When a Zn atom (bonded to 4 O; 3.36 Å from the defect) at interstitial H (charge -1; as H on metal; nearest metals Zn at 1.6 Å, Zn at 1.7 Å, In at 2.6 Å, Ga at 2.9 Å and Zn at 3.2 Å) in amorphous In-Ga-Zn oxide (In:Ga:Zn = 2:1:1) is calculated with LAK on r2SCAN geometries (remark: such values missed their lab check; a learned potential made the glass; usually not the lowest form at this charge; includes a lasting rearrangement of the glass), the C_Q (e²qQ/h) of ⁶⁷Zn is 16.8 MHz.
We ran scalar-relativistic ωB97M-V on a free pair of neutral fluorine and vanadium atoms (pair energy minus the sum of the isolated-atom energies, lowest state found) (remark: not checked against measurements) and found that its interatomic potential at 0.4 Å is 898.5 eV, its interatomic potential at 0.45 Å is 650.4 eV, its interatomic potential at 0.5 Å is 467.6 eV, its interatomic potential at 0.6 Å is 244.7 eV, its interatomic potential at 0.7 Å is 134.5 eV and its interatomic potential at 0.8 Å is 77.89 eV.
When nitrogen incorporated in place of oxygen in an amorphous oxide of In, Ga and Zn in the atomic ratio 2:1:3 (in place of an O atom that was bonded to Zn at 1.94 and 1.97 Å and In at 2.12 and 2.27 Å, Fermi level at the bottom of the conduction band, with 1/2 N$_{2}$ and 1/2 O$_{2}$ as references) is calculated with HSE06 (remark: a learned potential made the glass; not checked against measurements, and a related check on crystals missed; a single hole may be bound too weakly; one site in one model), the formation energy at charge 0 is 4.87 eV.
We ran LAK + Boltzmann transport with a constant mean free path on niobium copper silicide (Nb$_{5}$Cu$_{4}$Si$_{4}$) (#87) (at the r2SCAN equilibrium geometry) (remark: the same calculation in r2SCAN missed its lab check) and found that its normal Hall coefficient at 295 K (low field along a, negative for n-type conduction) is 2.36 ×10⁻¹⁰ m³/C, its 295 K low-field ordinary Hall coefficient (B along c, electrons negative, holes positive) is -5.38 ×10⁻¹⁰ m³/C and its low-field ordinary Hall constant at 295 K, averaged over field directions (positive if hole-like) is -0.219 ×10⁻¹⁰ m³/C.
When the gas-phase electron–RhH(OAc)$_{2}$ collision process yielding the Rh(OAc)$_{2}$⁺ fragment ion, a neutral H atom and 2 free electrons is calculated with PBE0-D3(BJ)//ωB97X-D3(BJ) (remark: not checked against measurements; a ground state's spin is unsure), the 0 K thermochemical threshold energy is 10.99 eV.
When a Pt$_{Ga}$ center in β-gallia (#12) (direction-averaged, octahedral Ga position, defect charge +1, N$_{defect}$ = 1 x 10^20 cm^-3, carrier scattering of phonons omitted) is calculated with r2SCAN + T-matrix and Boltzmann transport (remark: this method missed its lab check on dopants that give free carriers), the phonon thermal conductivity at 300 K with the defect's mass mismatch but unchanged force constants is 15.5 W/mK.
We ran LAK on yttrium aluminum silicide (Y$_{2}$Al$_{3}$Si$_{2}$) (#12) (crystal structure from r²SCAN, cell edges b, c, a in order of increasing length) and found that its average Fermi velocity is 7.62 ×10⁵ m/s.
We ran scalar-relativistic r2SCAN on an isolated pair of neutral Rb and Sr atoms (lowest electronic state found, head-on collision, by centre-of-mass energy) (remark: not checked against measurements) and found that its classical turning point at 1 eV is 2.962 angstrom, its classical turning point at 3 eV is 2.408 angstrom, its classical turning point at 10 eV is 1.934 angstrom, its classical turning point at 30 eV is 1.563 angstrom, its classical turning point at 100 eV is 1.199 angstrom and its classical turning point at 300 eV is 0.898 angstrom.
We ran r²SCAN on F on O's site in amorphous In-Ga oxide (In:Ga = 2:1) (charge -1, as a fluoride ion, with two electrons trapped near it, with F bonded to Ga at 1.91 Å, In at 2.22 Å, In at 2.44 Å) (remark: a learned potential made the glass) and found that its highest harmonic LVM wavenumber of the defect in a rigid host is 423 cm^-1 and its Bader charge on that F atom is -0.80 e.
We ran rev-vdW-DF2 on BHN(C(CH$_{3}$)(NCH$_{3}$))(CH$_{3}$) on a (0001)-oriented Co surface (remark: this method missed its lab check) and found that its E$_{f}$ (vs. BH$_{3}$(g), NH$_{3}$(g), CH$_{4}$(g), H$_{2}$(g)) is 1.27 eV.
We ran HSE06 ΔSCF on r2SCAN+rVV10 geometries on an O atom (in OH; bonded to H, and to Si of the surface) of reacted OH (bonded to the surface, from which CH3 came loose) on amorphous SiO2 with 4.1 Si-CH3 per nm² (coverage 0.69 per nm²) (remark: not checked against measurements; one small patch, and a learned potential made the glass; other products may be lower) and found that its O 1s chemical shift referenced to the oxygen atom bonded to 2 H in the free H$_{2}$O molecule is -2.18 eV.
When the reaction Hf(OiPr)4 → C12H27HfO4* + H* (by C-H scission, with the H going to the surface's N; Hf(OiPr)4 = tetraisopropoxohafnium) on bare (100) face of TiN (1.78 nm² surface unit cell) is calculated with RPBE//r2SCAN+rVV10 (remark: r2SCAN+rVV10 missed its lab check on barriers), the activation barrier from the adsorbed state is 1.47 eV and the TS energy relative to separated reactants is 1.83 eV.